Simulation summary

BiInSeS₂ (P2₁/m) by r2SCAN+rVV10 → conduction-band density-of-states effective mass 0.52 m₀, effective density of states at the conduction band edge at 300 K 9.4e+18 per cm³, CB1–CB2 separation 0.20 eV, hole effective mass 1.2 m₀, hole density-of-states effective mass 4.3 m₀, effective density of states at the valence band edge at 300 K 2.2e+20 per cm³
Ca2Pd5Cu5 (Pmmm) by r2SCAN → Drude plasma frequency 4.78 eV, r.m.s. Fermi speed 6.86 ×10⁵ m/s, resistivity–mean free path product (ρλ) 15.4 ×10⁻¹⁶ Ω m², minimum plasma frequency 4.54 eV, Drude plasma energy (maximum over directions) 5.03 eV, ρλ along the most favorable axis 14.2 ×10⁻¹⁶ Ω m²
Nb₃V₈Sb (P3m1) by r2SCAN → mean atomic volume 15.1 Å^3/atom
RhIrCuSi (F4̄3m) by r2SCAN → occupation n_3p per Si atom 2.8, normalized first moment of the occupied Si 3p projected density of states about EF -5.24 eV
MgHf₆In (P4/mmm) by r2SCAN → mean atomic volume 21.5 Å^3/atom
Sr₂IrInC (P4/mmm) by r2SCAN → CIELAB lightness 81, CIELAB a* -2, yellowness (b*) 15, CIELAB chroma C* 15
Tl₂PbNiO₆ (C2) by r2SCAN+U → largest on-site spin moment (sphere-integrated) 1.67 Bohr magnetons
Ba₂ScPd₇P₃ (I4̄m2) by r2SCAN → orbital-resolved DOS at EF for Ba 5d (eV⁻¹ per Ba atom) 0.24, orbital-resolved DOS at EF for Sc 3d (eV⁻¹ per Sc atom) 0.24, orbital-resolved DOS at EF for Pd 4d (eV⁻¹ per Pd atom) 0.26, orbital-resolved DOS at EF for P 3p (eV⁻¹ per P atom) 0.51
Ba₂BiAlS₅ (Cmc2₁) by r2SCAN shifted to the HSE06 gap + spin-orbit coupling → static index of refraction (electronic only) 2.50, electronic part of the relative permittivity (εel) 6.24, n at 589 nm 2.74, birefringence in the long-wavelength limit 0.096, birefringence (λ = 589 nm) 0.144, direct absorption edge (α = 1 μm⁻¹) 2.49 eV
KCu₃F₈ (C2/m) by HSE06 → calculated smallest valence-to-conduction band separation at the same k-point 2.67 eV
Co₂MnO₆ (P1̄) by HSE06 → max abs(m) in Mn atomic spheres 2.64 Bohr magnetons, max abs(m) in Co atomic spheres 1.03 Bohr magnetons
AuTeI (P2₁/c) by r2SCAN+rVV10 → C44 18.5 GPa, C55 13.6 GPa, C66 5.1 GPa, C15 -3.2 GPa, C25 1.3 GPa, C35 -6.1 GPa